First-principles data

Task: estimate the r2SCAN result for MgCu2SiSeTe3 [Cm, monoclinic] (remark: without LO-TO splitting).
Answer: highest phonon wavenumber at q = 0 (without LO–TO splitting) 368 cm⁻¹